DFT results

## (0001) surface of α (corundum, R-3c) Ga2O3, with water at a chemical potential of -1.0 eV from a free molecule's energy at 0 K, lowest termination found
r²SCAN+rVV10 results
remark: this method missed its lab check
surface energy: 1.15 J/m²

## the reaction N2H4* → 2 NH2* on Ru(0001) precovered with 1.3 hfac per nm², 1.59 nm² cell, hfac: hexafluoroacetylacetonate
harmonic transition-state theory on r²SCAN+rVV10//rev-vdW-DF2 results
remark: the same calculation in rev-vdW-DF2 missed its lab check on clean surfaces' barriers
log10 of the forward rate constant in s⁻¹ (200 °C): 6.7
log10 of the forward rate constant in s⁻¹ (300 °C): 7.9
log10 of the forward rate constant in s⁻¹ (400 °C): 8.8
log10 of the backward rate constant in s⁻¹ (300 °C, per site at unit coverages): -2.9

## perovskite (SrZrO₃)_8 cell with 1 H inserted interstitially and Y occupying 1 of the Zr positions, lowest arrangement found, stress-free, space group P1, pseudocubic axes a ≤ b ≤ c
r²SCAN+rVV10 results
remark: not checked against measurements; includes local shifts around the defects
mean polar displacement of Zr along a: 0.017 Å
mean polar displacement of Zr along b: 0.011 Å
mean polar displacement of Zr along c: 0.003 Å

## reactant complex of the gas-phase ligand exchange Ni(Me-amd)2 + AlH3 → NiH(Me-amd) + AlH2(Me-amd), singlet; Me-amd: N,N'-dimethylacetamidinate
ωB97X-D3(BJ) results
remark: spin-contaminated
Al-N distance (bond that the reaction forms): 2.00 Å
Al-N Mayer bond order (bond that the reaction forms): 0.51

## reaction Ni(tmeda)Cl2* → Ni(CH3N(CH2)CH2CH2N(CH3)CH3)Cl2* + H* on Al/Ni-terminated NiAl(110) precovered with 5.5 C2H5 per nm², 1.64 nm² cell, tmeda: tetramethylethylenediamine
optB88-vdW//rev-vdW-DF2 results
remark: the same calculation in rev-vdW-DF2 missed its lab check on clean surfaces' barriers; the layer has a lower arrangement that the search missed; the search may have missed a lower arrangement of the layer; the barrier may be too low, as DFT didn't follow the whole path
activation barrier from the adsorbed reactant: 1.76 eV
energy of the transition state relative to the gas-phase reactant: 0.52 eV
energy of the transition state less that on the clean surface, both relative to the gas: 0.85 eV

## gas-phase protolysis Ni(CH2CHCH2)Cp + HBr → Ni(CH2CHCH2)Br + CpH
r²SCAN-D4//ωB97X-D3(BJ) results
remark: the same calculation in ωB97M-V missed its lab check on transition metals' reaction enthalpies
reaction enthalpy at 298 K: 43.9 kJ/mol

## non-crystalline In–Ga–Zn oxide with [In]:[Ga]:[Zn] = 3:2:1, O atom (bonded to 2 In and 1 Ga; 2.86 Å from the defect) at an O vacancy holding one H (charge +1; as H on metal; the missing O was bonded to 4 In; nearest metals In at 2.0 Å, In at 2.2 Å, In at 2.2 Å, In at 2.3 Å and Ga at 3.3 Å)
r2SCAN results
remark: such values missed their lab check; a learned potential made the glass
quadrupole coupling C_Q of ¹⁷O: 5.22 MHz
field-gradient asymmetry η: 0.27

## wurtzite AlN (No. 186), Ge_Al-Mg_Al complex, charge -1, spin 1/2, about C1 symmetry, nucleus: Mg with 4 N at 2.02 to 2.06 Å, part of the defect, 3.24 Å from the atom with the most spin
HSE06 results
remark: this charge is never the stable one; the isotropic part lacks core polarization
isotropic ²⁵Mg hyperfine coupling a: 0.00 MHz
axial ²⁵Mg hyperfine coupling b (A∥ = a + 2b): -0.06 MHz

## non-crystalline In–Ga–Zn oxide with [In]:[Ga]:[Zn] = 2:1:3, In atom (bonded to 6 O; 3.04 Å from the defect) at interstitial H (charge -1; as a hydroxyl; nearest metals Ga at 2.3 Å, In at 2.7 Å, Zn at 2.7 Å, In at 2.9 Å and In at 3.0 Å)
r2SCAN results
remark: not checked against measurements; a learned potential made the glass; the structure isn't a minimum in HSE06; it may ionize in a larger cell; metals trap two of the electrons, and in HSE06 such forms are almost never as stable as charge +1; without the cell's charged background, about 0.2 eV higher per unit of positive charge; with the core hole its sign may differ
initial-state In 1s binding-energy shift (relative to its element's mean in the defect-free film): 0.23 eV
initial-state In 1s binding-energy shift (relative to the same atom without the defect): 0.06 eV

## low-density amorphous SiO₂ network, reaction Si-O + H2 → Si-H + H-O of one molecule with one Si-O bond, at one 1.61 Å bond picked as typical, with the attacked Si bonded to 4 O, and the leaving O to 2 Si at an angle of 146° to the bond
r²SCAN on r²SCAN+rVV10 geometries results
remark: barely checked against measurements; the glass is a bond-switching model; probably about 0.2 eV too low, to judge by coupled cluster on molecules; the attacked bond doesn't fully break
transition-state energy (relative to the free gas and the empty glass): 2.63 eV
activation barrier (from the molecule's lowest state beside the bond): 2.63 eV

## a single Co adatom on Cu(100) with a quarter monolayer of S
transition-state theory on r²SCAN+rVV10 results
remark: not checked against measurements; the added element's arrangement is assumed
rate per path of hopping in the easiest direction (25 °C): 0.0046 s⁻¹
rate per path of hopping in the easiest direction (100 °C): 5.0 s⁻¹
rate per path of hopping in the easiest direction (250 °C): 15000 s⁻¹
rate per path of hopping in the easiest direction (400 °C): 1.2e+06 s⁻¹

## hydroxylated monoclinic HfO₂(1̄11) surface (2.3 terminal OH/nm², 2.3 bridging OH/nm²), N atom (in C9H16HfN2; bonded to 2 C and Hf, and to Hf of the surface; N-C 1.48 Å, N-Hf 2.23 Å, N-surface Hf 2.44 Å) of the adsorbed product of the step O-Hf(C5H5)(NMe2)2* + O → O-Hf(C5H5)(NMe2)(NMeCH2)* + OH (earlier: HfCp(NMe2)3 binds at O-H and loses NMe2 as HNMe2), coverage 0.76 per nm²
r²SCAN ΔSCF on r²SCAN+rVV10 geometries results
remark: not checked against measurements; the product may have lower forms
core-level N 1s binding-energy shift (relative to N bonded to 2 C and Hf in gaseous HfCp(NMe2)3, a mean over 3 such atoms): 0.25 eV
initial-state part of the N 1s shift (relative to N bonded to 2 C and Hf in gaseous HfCp(NMe2)3, a mean over 3 such atoms): 1.33 eV
final-state (screening) part of the N 1s shift (relative to N bonded to 2 C and Hf in gaseous HfCp(NMe2)3, a mean over 3 such atoms): -1.08 eV

## α-AlF₃(011̄2) at its fivefold-coordinated site, ligand transfer F* + HCl → Cl* + HF, which hands Cl to a top Al atom (originally bonded to 5 F), 1.92 nm² cell
ωB97M-V//r²SCAN+rVV10 results
remark: not checked against measurements
energy of the most strongly bound state found (relative to the separated reactants): -1.19 eV

## o-Hf₀.₅Zr₀.₅O₂ (Pca2₁, polar), (101) film at 0% biaxial strain, one quasi-random Hf16Zr16O64 cell, uniform polarization reversal through the tetragonal structure
r²SCAN+rVV10 results
remark: this method missed its lab check; real films switch at far lower fields
intrinsic coercive field from the path's steepest slope (forward): 15.3 MV/cm
intrinsic coercive field from the path's steepest slope (backward): 15.3 MV/cm

## a-Ga-Zn-O (cation ratio Ga:Zn = 1:1), O atom (bonded to 2 Ga and 1 Zn; 3.19 Å from the defect) at interstitial H (charge -1; as a hydroxyl; nearest metals Zn at 2.4 Å, Zn at 2.4 Å, Zn at 2.5 Å, Zn at 2.6 Å and Ga at 2.7 Å)
HSE06 on r²SCAN geometries results
remark: such values missed their lab check; a learned potential made the glass; metals trap two of the electrons; includes a lasting rearrangement of the glass
quadrupole coupling C_Q of ¹⁷O: 6.52 MHz

## wurtzite ZnO, Tc on Zn's site, charge +1, spin 2, about Cs symmetry, nucleus: O with 3 Zn at 2.02 to 2.04 Å and 1 Tc at 2.05 Å, 2.05 Å from the atom with the most spin
r²SCAN on HSE06 geometries results
remark: in a test radical the isotropic part was over 25% off the all-electron value
isotropic ¹⁷O hyperfine coupling a: -3.76 MHz
axial ¹⁷O hyperfine coupling b (A∥ = a + 2b): 2.10 MHz